crystal	space group	case	functional	remark	result
quartz (silicon(IV) oxide)	No. 154	C_O-F_i pair, charge +1, C1 symmetry, atom: the defect's F, with 1 C as neighbours	r2SCAN meta-GGA	-	Einstein wavenumber ν̃_E in the stiffest direction with the remaining atoms held fixed 873 cm⁻¹; Einstein wavenumber along the intermediate principal axis (all other atoms fixed) 291 cm⁻¹; Einstein wavenumber along the softest principal axis (all other atoms fixed) 184 cm⁻¹
β-Si3N4	P63/m	interstitial Si, charge -1, Cs symmetry, atom: the defect's Si, with 1 N and 2 Si as neighbours	r2SCAN meta-GGA	-	Einstein wavenumber ν̃_E in the stiffest direction with the remaining atoms held fixed 395 cm⁻¹; Einstein wavenumber along the intermediate principal axis (all other atoms fixed) 315 cm⁻¹; Einstein wavenumber along the softest principal axis (all other atoms fixed) 170 cm⁻¹
diamond cubic Si	Fd-3m	interstitial H, charge -1, C3v symmetry, atom: the defect's H, with 1 Si as neighbours	r2SCAN meta-GGA	may depend on the cell's size and k-points	Einstein wavenumber ν̃_E in the stiffest direction with the remaining atoms held fixed 1099 cm⁻¹; Einstein wavenumber along the intermediate principal axis (all other atoms fixed) 742 cm⁻¹; Einstein wavenumber along the softest principal axis (all other atoms fixed) 742 cm⁻¹
monoclinic hafnium(IV) oxide	-	point defect S_O, charge 0, at a 3-fold site of O, C1 symmetry, atom: the defect's S, with 3 Hf and 5 O as neighbours	r2SCAN meta-GGA	-	Einstein wavenumber ν̃_E in the stiffest direction with the remaining atoms held fixed 522 cm⁻¹; Einstein wavenumber along the intermediate principal axis (all other atoms fixed) 330 cm⁻¹; Einstein wavenumber along the softest principal axis (all other atoms fixed) 234 cm⁻¹
sinoite (disilicon dinitride oxide)	-	point defect O_N, charge -1, C1 symmetry, atom: the defect's O, with 2 Si as neighbours	PBEsol at r2SCAN's lattice	-	Einstein wavenumber ν̃_E in the stiffest direction with the remaining atoms held fixed 925 cm⁻¹
4H-carborundum	-	O_C-H_i pair, 4H polytype, charge +1, C1 symmetry, atom: the defect's H, with 2 Si as neighbours	r2SCAN meta-GGA	the structure may be metastable in r2SCAN	Einstein wavenumber ν̃_E in the stiffest direction with the remaining atoms held fixed 2183 cm⁻¹; Einstein wavenumber along the intermediate principal axis (all other atoms fixed) 1019 cm⁻¹; Einstein wavenumber along the softest principal axis (all other atoms fixed) 907 cm⁻¹
monoclinic ZrO2	P21/c	Ga on Zr's site next to N on O's site, charge +2, at a 3-fold site of O, C1 symmetry, atom: the defect's N, with 2 O, 1 Ga and 1 Zr as neighbours	r2SCAN meta-GGA	-	Einstein wavenumber ν̃_E in the stiffest direction with the remaining atoms held fixed 817 cm⁻¹; Einstein wavenumber along the intermediate principal axis (all other atoms fixed) 638 cm⁻¹; Einstein wavenumber along the softest principal axis (all other atoms fixed) 553 cm⁻¹
bixbyite diindium trioxide	-	point defect P_In, charge +2, C2 symmetry, atom: the defect's P, with 4 O as neighbours	r2SCAN meta-GGA	-	Einstein wavenumber ν̃_E in the stiffest direction with the remaining atoms held fixed 724 cm⁻¹; Einstein wavenumber along the intermediate principal axis (all other atoms fixed) 649 cm⁻¹; Einstein wavenumber along the softest principal axis (all other atoms fixed) 626 cm⁻¹